Calculated properties

wurtzite aluminum nitride (P63mc), substitutional Ir on the Al site, charge +1, spin 1/2, about C1 symmetry, nucleus: Al with 4 N at 1.87 to 1.92 Å, 3.17 Å from the atom with the most spin | PBEsol on HSE06 geometries (remark: the isotropic part lacks core polarization) | a_iso(²⁷Al): 23.7 MHz | ²⁷Al anisotropic hyperfine constant b (A∥ = a + 2b): 1.43 MHz